Crystal; Symmetry; System; Method; Remark; Result
CoSi₂; Fm3̄m, no. 225; off-center Mo on the Co site; RPBE + defect scattering theory; not checked against measurements; dilute-limit defect resistivity per at.% 22.1 μΩ cm per at.%
hydroxylated m-HfO₂(1̄11) slab with 2.3 singly coordinated and 2.3 bridge-bonded OH groups per nm² of surface; -; "C atom (bonded to 3 H and Ga; C-Ga 1.97 Å) of intact adsorbed GaMe3, coverage 0.76 per nm²"; r²SCAN ΔSCF on r²SCAN+rVV10 geometries; not checked against measurements; "C 1s XPS chemical shift vs. gas-phase Ga(CH3)3 (C bonded to 3 H and Ga) -1.25 eV; initial-state part of the C 1s shift (relative to C bonded to 3 H and Ga in gaseous GaMe3) -0.37 eV; final-state (screening) part of the C 1s shift (relative to C bonded to 3 H and Ga in gaseous GaMe3) -0.88 eV"
low-density amorphous InGaZnO₄ (5.53 g/cm³); -; In atom (bonded to 5 O at 2.06 to 2.18 Å), defect-free, quenched sample 8; LAK on r²SCAN geometries; "such values missed their lab check, which had only other elements; a learned potential made the glass"; ¹¹⁵In NQCC (C_Q) -191 MHz
InP (F-43m) at 6.25% Si occupancy of the In site (1.2×10²¹ Si atoms per cm³); -; periodic array of neutral dopants, at the undoped r2SCAN+rVV10 lattice, no spin-orbit coupling; LAK on r²SCAN geometries; "not checked against measurements; the sampled k-points may miss some valleys"; Fermi level position above the CBM (pristine host, same electron density, compensating jellium) 0.907 eV
the gas-phase dissociation Ru(tBu-dad) → Ru + tBu-dad; -; tBu-dad: 1,4-di-tert-butyl-1,4-diazabutadiene; r²SCAN-D4//ωB97X-D3(BJ); "not checked against measurements; a ground state's spin is unsure; an atom's spin-orbit lowering may be too small"; bond dissociation energy at 0 K 2.76 eV
La- and Nb-codoped o-HfO₂ (Pca2₁), La at 6.25% and Nb at 6.25% of the cation sublattice; -; stress-free, one quasi-random Hf28La2Nb2O64 cell; r²SCAN+rVV10; not checked against measurements; "unit-cell parameter a 5.257 Å; b-axis length 5.058 Å; c-axis lattice parameter 5.080 Å"
the reaction RuO(chd)* → Ru(chd)* + O* on Ru(10-15); -; chd: 1,3-cyclohexadiene; r²SCAN+rVV10//rev-vdW-DF2; this method puts whole depositions too far uphill; reaction energy for separately adsorbed reactants and products -0.52 eV
gas-phase dissociative electron attachment e⁻ + Ta(O)Me → TaO + CH3⁻; -; -; ωB97M-V//ωB97X-D3(BJ); "not checked against measurements; spin-contaminated"; thermodynamic threshold energy at 0 K 2.55 eV
amorphous In-Ga oxide (In:Ga = 1:5); -; "In atom (bonded to 5 O; 3.57 Å from the defect) at an O vacancy holding one H (charge +1; as H on metal; the missing O was bonded to 1 In and 3 Ga; nearest metals Ga at 2.0 Å, In at 2.3 Å, Ga at 2.4 Å, Ga at 2.9 Å and In at 3.6 Å)"; r2SCAN; "not checked against measurements; a learned potential made the glass; without the cell's charged background, about 0.2 eV higher per unit of positive charge; with the core hole its sign may differ"; "initial-state In 1s core-level binding energy shift relative to the In average in the defect-free film 0.46 eV; ΔE_B(In 1s, initial state) with respect to the same site in the defect-free cell 0.04 eV"
amorphous Al2O3 with 7.2 OH per nm²; -; "reaction O-[C3H9Si]* + MoCl5 → O-MoCl4* + [C3H9Si]Cl at a full inhibitor layer of (dimethylamino)trimethylsilane (bound by SiMe3(NMe2) + H* → SiC3H9* + C2H7N; 2.7 per nm²), less one molecule per cell,, 1.11 nm² cell, gas at 10 Pa"; transition-state theory on HSE06-D3(BJ)//r²SCAN+rVV10; "not checked against measurements; one patch of a glass that a learned potential made; the slab has a lower form; with estimated vibrations"; log10 of the rate constant from the adsorbed state in s⁻¹ at 400 °C 1.2
aqueous-phase acidic Si–F hydrolysis with H₃O⁺ in a Si(SiH₃)₃–F cluster representing silicon after halogen etching; -; no further explicit waters, etchant at 1 mol/L, direct path with no adduct; ωB97M-V/C-PCM//B3LYP-D4; "this method missed its lab check; with so few waters the separated reactants lie too high, so the etchant seems too reactive"; "Gibbs free energy barrier at 25 °C (largest rise from the reactants or any preceding minimum) 162.6 kJ/mol; log10 of the per-bond transition state theory rate in s⁻¹ at 25 °C in 1 M etchant -15.7"
hcp Ru(101̄0) capped with a thin melt-quenched SiOCH layer; -; layer of 63 atoms per nm², mean of 2 samples, cut with its top layer 0.78 Å above the next, 92 Å² surface cell; r²SCAN + Boltzmann transport; "this method missed its lab check; a learned potential made the layer"; "fraction of drift momentum lost in surface scattering, 1 - p (0 if specular) 0.813; thickness-normalized surface resistivity contribution, Δρ·t per surface, thick film, current-direction average 5.50 μΩ cm nm; (ρ_film − ρ_0)·t/2 for a thick film with two identical surfaces, j ∥ [12̄10] 7.48 μΩ cm nm; (ρ_film − ρ_0)·t/2 for a thick film with two identical surfaces, j ∥ [0001] 3.53 μΩ cm nm"
the Σ5 (210)[001] symmetric tilt grain boundary in bcc Fe; -; -; r2SCAN; r2SCAN probably overstates its magnetism; closest Fe-Fe contact distance 2.37 Å
In₂O₃ in the amorphous state; -; "In atom (bonded to 5 O; 3.07 Å from the defect) at interstitial H (charge -1; as H on metal; nearest metals In at 1.7 Å, In at 2.0 Å, In at 3.0 Å, In at 3.1 Å and In at 3.1 Å)"; r2SCAN; "not checked against measurements; a learned potential made the glass; usually not the lowest form at this charge; includes a lasting rearrangement of the glass; without the cell's charged background, about 0.2 eV higher per unit of positive charge; with the core hole its sign may differ"; "initial-state In 1s core-level binding energy shift relative to the In average in the defect-free film 0.04 eV; ΔE_B(In 1s, initial state) with respect to the same site in the defect-free cell 0.00 eV"
TiN(100) (clean surface); -; "reaction WCl5 → WCl4* + Cl* at a full inhibitor layer of bis(dimethylamino)dimethylsilane (bound by SiMe2(NMe2)2 → SiC4H12N* + C2H6N*; 1.1 per nm²), less one molecule per cell,, 1.78 nm² cell"; optB88-vdW//r²SCAN+rVV10; "not checked against measurements; its electronic state is in doubt"; "apparent barrier (transition state vs. separated reactants) -4.77 eV; ΔE‡ (from the adsorbed state) 0.85 eV; ΔE‡ shift of the TS level by the inhibitor (inhibited − uninhibited, best site on each) -0.30 eV; reaction energy from the separated reactants to the adsorbed products -5.68 eV"
additional In atom in porous low-k organosilicate (SiCOH) containing two CH3 groups for every three Si; -; mean over cells' lowest sites; HSE06 on r²SCAN geometries; "not checked against measurements; the glass is a bond-switching model; inside a band"; trap level E_t − E_v (2+/1+) -0.04 eV
Si(100)-(2×1), with one H on each dimer atom; -; adsorbed product of the step Si-H* + BCl3 → Si-BCl2* + HCl, coverage 0.85 per nm²; r²SCAN on r²SCAN+rVV10 geometries; the product may have lower forms; vacuum-level shift upon adsorption (vs. the adsorbate-free surface) 0.13 eV
the gas-phase dissociative ionization e⁻ + SnMeBr → SnBr⁺ + CH3 + 2 e⁻; -; -; ωB97M-V//ωB97X-D3(BJ); not checked against measurements; thermodynamic threshold energy at 0 K 9.44 eV
pristine TiN(100) compared to amorphous Si₃N₄ bearing NH₂ (4.3 nm⁻²) and NH (4.3 nm⁻²); -; "initial uptake of (1-ethyl-1,4-cyclohexadiene)(ethylbenzene)ruthenium after the inhibitor butanal (100 Pa; a full layer wherever it stays), precursor at 10 Pa"; transition-state theory on r²SCAN+rVV10 (no better than guessing on published processes); "this method missed its lab check on sticking probabilities; first steps on ideal surfaces, not a film's selectivity; one patch of a glass that a learned potential made; the limits are for a further step that takes 1 s or no time; the slab has a lower form; this approach missed its lab check on selectivity; uptake on Si3N4 is rough; uptake on TiN(100) may be too low"; "lower bound on log₁₀(r_TiN(100)/r_Si₃N₄) at 150 °C -43.4; upper bound on log10(r_TiN(100)/r_Si₃N₄) at 150 °C -41.2"
initially bare monoclinic ZrO₂ (1̄11) surface after exchanging 0.8 O nm⁻² for 2 F apiece; -; 1.33 nm² cell; r²SCAN+rVV10; -; "average Bader charge on added F atoms coordinated to 1 Zr -0.78 e; mean F-Zr bond distance for added F coordinated to 1 Zr 2.061 Å"
SiH₂Cl* → SiH₂* + Cl* on Ir(111); -; -; rev-vdW-DF2; "this method missed its lab check; further bonds break past the saddle"; activation barrier relative to the adsorbed reactant 0.35 eV
conversion of adsorbed MoO(OH)I₂ and adsorbed hydrogen into adsorbed MoOI₂ and adsorbed H₂O on Mo(321); -; -; optB88-vdW//rev-vdW-DF2; "this method puts whole depositions too far uphill; a bond is so stretched that an adsorbate may be little more than its pieces"; reaction energy for separately adsorbed reactants and products 1.15 eV
amorphous In-Ga-Zn oxide (In:Ga:Zn = 1:3:2); -; O atom (bonded to 1 In and 2 Ga at 1.84 to 2.16 Å), defect-free, quenched sample 4; r2SCAN; "such values missed their lab check; a learned potential made the glass"; "¹⁷O QCC (C_Q) 5.43 MHz; quadrupole asymmetry parameter η 0.18"
Ge(111) surface with each topmost Ge atom bonded to one Cl atom; -; etch step (*Ge)3GeCl + HF(g) → (*Ge)2GeClF + *GeH (HF breaking the Ge-Ge back bond), 1.25 nm² cell; HSE06-D3(BJ)//r²SCAN+rVV10 with a ωB97M-V cluster correction; not checked against measurements; "energy of adsorption before reaction (negative = favourable) -0.13 eV; ΔE (separated reactants → product) 0.99 eV"